First-principles data

At the a mean-field microkinetic model on r2SCAN+rVV10//rev-vdW-DF2 (worse than guessing on published processes) level, thermal ALD of Ru on Ru(0001) from Ru3(CO)12, then O2, then H2 (doses: 10 Pa for 2 s then 100 Pa for 10 s then 100 Pa for 10 s, with 5 s purges) (remark: this model missed its lab check; the model has no sink for the precursor's carbon, so any that stays limits growth; self-limited growth) shows a net growth per cycle (GPC) of Ru at 100 °C of 4.0 atoms/nm².